formula	space group	method	E(VB) − E(VB−1) [eV]
KBeAsO₄	#82	r2SCAN meta-GGA	0.00
Sr11InP9	Iba2	r2SCAN+rVV10	0.11